At the HSE06 ΔSCF on r2SCAN+rVV10 geometries level, a C atom (in a molecule with no bond to the surface; bonded to 3 H and C; one of 2 alike) of intact adsorbed Hf(MeCp)2Me(OMe) on SiO₂ (amorphous, 4.1 surface OH per nm²) (at a coverage of 0.69/nm²) (remark: its lab check passed, but had no case like this; one small patch, and a learned potential made the glass; the surface is metastable, as it has a lower form) shows a C 1s BE (vs. E_vac of the adsorbate-free surface, one-point calibration to experiment) of 290.43 eV.